Computed values

amorphous InGaZnO4 (cooled at 3 K/ps), O atom (bonded to 3 In and 1 Zn; 3.59 Å from the defect) at interstitial H (charge -1; as a hydroxyl; nearest metals Ga at 2.4 Å, Zn at 2.5 Å, Zn at 2.6 Å, In at 2.7 Å and In at 2.8 Å) by HSE06 on r²SCAN geometries (remark: such values missed their lab check; a learned potential made the glass; metals trap two of the electrons, and in HSE06 such forms are almost never as stable as charge +1; includes a lasting rearrangement of the glass) -> ¹⁷O C_Q 4.18 MHz